{"compound": "Au2Te2Se", "system": "isolated sheet, same cell size and shape as Bi2Te2Se", "method": "DFT-PBEsol", "work function Φ [eV]": 4.89}
{"compound": "HfMoZr2Te8", "system": "isolated sheet", "method": "DFT-r2SCAN", "remark": "doubtful", "work function Φ [eV]": 5.08}
{"compound": "TiMoTe4", "system": "isolated sheet", "method": "rev-vdW-DF2", "remark": "doubtful", "work function Φ [eV]": 4.99}
{"compound": "TaNbS4", "system": "isolated sheet", "method": "revPBE", "work function Φ [eV]": 5.90}
{"compound": "TiSTe", "system": "sheet", "method": "rSCAN", "work function Φ [eV]": 5.15}
{"compound": "titanium(III) oxychloride", "system": "isolated sheet, ε_biax = -1.2% in plane", "method": "DFT-PBEsol", "work function Φ [eV]": 5.16}
{"compound": "VS2", "system": "sheet, +1.5% uniaxial strain in its plane, at right angles to a shortest lattice vector", "method": "DFT-PBEsol", "work function Φ [eV]": 5.99}
{"compound": "VSnS2Se2", "system": "sheet", "method": "DFT (LDA)", "remark": "doubtful", "work function Φ [eV]": 5.62}